Crystal & System & Theory & Remark & ¹⁷O quadrupole coupling C_Q (eQV_zz/h) [MHz] & η_Q \\
\hline
a-InGaZnO4 (cooling rate 3 K/ps) & O atom (bonded to 1 Ga and 3 Zn; 3.70 Å from the defect) at an O vacancy (charge 0; the missing O was bonded to 1 Ga and 2 Zn; nearest metals Zn at 1.5 Å, Ga at 1.7 Å, Zn at 1.9 Å, Zn at 3.2 Å and Zn at 3.5 Å) & r2SCAN & such values missed their lab check; a learned potential made the glass & 2.21 & 0.77 \\